First-principles data

## CsKTl2F6 (space group F-43m), no spin
DFT (r2SCAN) results
mass density: 5.37 g/cc
cohesive energy: 3.48 eV/atom

## alpha-platinum dioxide (space group P-3m1, No. 164)
DFT (r2SCAN) results
mass density: 10.46 g/cc
energy relative to competing phases: 54 meV atom⁻¹
cohesive energy: 4.36 eV/atom
lab value: density 10.2 g/cm³

## Mn2SbN3 (space group Amm2)
DFT-PBE results
mass density: 5.97 g/cc
energy relative to competing phases: 310 meV atom⁻¹
cohesive energy: 4.28 eV/atom
DOS at the Fermi level: 0.39 per eV per atom

## RbTiF5 (space group R-3c, No. 167)
r2SCAN+U results
mass density: 3.27 g/cc
energy relative to competing phases: 54 meV atom⁻¹

## YOsIrB2 (space group C2/c)
DFT (r2SCAN) results
mass density: 11.22 g/cc
cohesive energy: 7.07 eV/atom
DOS at the Fermi level: 0.20 per eV per atom

## 12R-Cs2NaFeF6 (space group R-3m)
DFT-PBE results
mass density: 4.17 g/cc
energy relative to competing phases: -20 meV atom⁻¹
cohesive energy: 4.05 eV/atom

## UIrSn (space group P-62m, No. 189)
DFT (r2SCAN) results
mass density: 14.16 g/cc
energy relative to competing phases: -112 meV atom⁻¹
cohesive energy: 5.95 eV/atom
DOS at the Fermi level: 0.77 per eV per atom

## Mn2CrTi2N5 (space group Cm, No. 8)
r2SCAN+rVV10 results
mass density: 5.32 g/cc
energy relative to competing phases: 52 meV atom⁻¹
cohesive energy: 5.66 eV/atom